Calculated properties

With MACE-MPA-0 (machine-learned potential), we obtain for RbZnAuTe2 (Cmme) a compression modulus of 15 GPa.
With rVV10, we obtain for Li2PdI6 (P-31m) a compression modulus of 16 GPa.
With DFT-r2SCAN, we obtain for AuInSn (C2/m) a compression modulus of 58 GPa.
Calculations on Hf5ZrO2 (C2) with MACE-MPA-0 (machine-learned potential) yield a compression modulus of 177 GPa.
Calculations on MgCd3Sc6Ag2 (I4mm) with MACE-MPA-0 (machine-learned potential) yield a compression modulus of 63 GPa.
Calculations on Sr4Sb2N (I4/mmm) with DFT-PBEsol yield a compression modulus of 42 GPa.
With Stillinger-Weber (force field), we obtain for Cd2Zn2TeS3 (Cm) a compression modulus of 69 GPa.
With DFT (LDA), we obtain for BiSbSSe2 (Pm) a compression modulus of 47 GPa.
With DFT-PBEsol, we obtain for MgCd2STe2 (P3m1) a compression modulus of 44 GPa.
With MACE-MPA-0 (machine-learned potential), we obtain for Ba2SrRuSb2O6 (P-3m1) a compression modulus of 66 GPa.
Calculations on TiAl12 (Im-3) with DFT-PBEsol yield a compression modulus of 85 GPa.
Calculations on Y3Pt2Ni (P4/mmm) with SevenNet-0 (machine-learned potential) yield a compression modulus of 100 GPa.
With DFT-HSE06, we obtain for La10ZnAgPb6 (P-31m) a compression modulus of 49 GPa.
With DFT-PBEsol, we obtain for Ti4TaRu5 (P4/mmm) a compression modulus of 241 GPa.
With DFT-r2SCAN, we obtain for InSbTe2 (R3m) a compression modulus of 22 GPa.
With PET-OMat-S (machine-learned potential), we obtain for Ta4Ru5Co (C2/m) a compression modulus of 248 GPa.
With DFT-r2SCAN, we obtain for Sc2VAsO8 (I-4m2) a compression modulus of 163 GPa.
Calculations on LaCoPoO6 (P312) with DFT-r2SCAN yield a compression modulus of 144 GPa.
With DFT-PBEsol, we obtain for Sc2AuGa3 (P3m1) a compression modulus of 98 GPa.
With DFT-PBEsol, we obtain for CsCO3 (R-3c) a compression modulus of 13 GPa.
Calculations on MgCu2GeSe4 (I-42m) with DFT-PBEsol yield a compression modulus of 64 GPa.
Calculations on fergusonite YNbO4 (C2/c) with DFT-r2SCAN yield a compression modulus of 152 GPa.
Calculations on BaPdNiZn (R3m) with DFT-PBEsol yield a compression modulus of 59 GPa.
Calculations on RhCoAl2 (Fm-3m) with DFT-PBEsol yield a compression modulus of 201 GPa.
Calculations on ScZr2Al (P4/mmm) with DFT-PBEsol yield a compression modulus of 93 GPa.
With SevenNet-l3i5 (machine-learned potential), we obtain for RhNi3 (I4/mmm) a compression modulus of 227 GPa.
Calculations on Sr4BiBr5 (C2/m) with PET-OMat-S (machine-learned potential) yield a compression modulus of 8 GPa.
Calculations on MgTaZnSn (P-1) with DFT-r2SCAN yield a compression modulus of 105 GPa.
With PET-OMat-S (machine-learned potential), we obtain for Ag3ZnIn8 (Pm-3m) a compression modulus of 39 GPa.
Calculations on SrHN (I4mm) with DFT-PBEsol yield a compression modulus of 62 GPa.
Calculations on LuLi5 (C2/m) with PET-OMAD-S (machine-learned potential) yield a compression modulus of 17 GPa.
Calculations on Y3GeTe2 (P-3m1) with PET-OMAD-S (machine-learned potential) yield a compression modulus of 64 GPa.